Computed values

r2SCAN+rVV10 run on Ti single atom + V_S(top) in free-standing GaS monolayer, where the adatom comes to rest after approaching the upper face (remark: this method missed its lab check) finished: height above the mid-plane of the sheet = 2.84 Å